Computed values

SiGe (P21), -3% uniaxial strain along [100] by PET-MAD-S 1.6 (machine-learned potential) -> V/N 19.1 Å³/atom